Simulation summary

compound, space group, case, theory, remark, density of states within about 0.4 eV of the Fermi level [states/eV per atom]
Ca5AuZn4, P4/mmm, "substitutional Sr impurity at the Ca site (site 2 of 3), 20% Sr", PBEsol+SOC, -, 0.662
Ba11CaSi24, R-3m, -, DFT (LDA), -, 0.542
rhombohedral MoB2, -, "substitutional Ni impurity at the Mo site, 1 in 8", TM, -, 0.367
ordered ZrIn0.5Al0.5, I-4m2, "substitutional Cd impurity at the In site, 11.1% Cd", HISS, -, 0.396
Zr4InTe8, R-3m, -, r²SCAN-L, -, 0.422
IrGa2O6, Pnnm, -, HSEsol+SOC, -, 0.184
YCo2P2, P-3m1, -, DFT (LDA), -, 0.686
Ni3CuS8, R-3, -, hybrid DFT (HSE06), "doubtful: the cells may be in different spin or electronic states, so their differences needn't come from the stated change", 0.437